DFT results

Q: What does r2SCAN meta-GGA give for Co substituting for Au in TiAu4 (C2/m) (1 in 24)?
A: The ΔE_sub is 0.48 eV.

Task: estimate the r2SCAN meta-GGA result for Zr6RuS (P-1).
Answer: unit cell dimension a 5.264 angstrom, lattice parameter b 5.924 angstrom, cell length c 5.927 angstrom, crystallographic density Dx 6.704 g/cc, ⟨dNN⟩ 2.509 angstrom and mean Zr NN distance 2.506 angstrom